When ordered NbS₀.₂₅Se₁.₇₅ (P3m1) ((0001)-plane biaxial strain: -1%) is calculated with GFN1-xTB (tight binding), the V/N is 17.0 Å³/atom.